Calculated properties

When CuInLaTlCl6 (space group R3, rhombohedral) is calculated with DFT (PBEsol) (remark: doubtful: the cell and its end members may not have kept one structure), the mixing energy relative to TlLaIn2Cl6 and TlLaCu2Cl6 in the R3 structure is 42.18 meV atom⁻¹.